First-principles data

Formula & Space group & Case & Method & Highest spin magnetic moment among all atomic sites [μB] \\
\hline
chromium(II) fluoride (CrF2) & P2_1/c, no. 14 & (010) facet, 4.6 Å thick film & PBE+U & 3.838 \\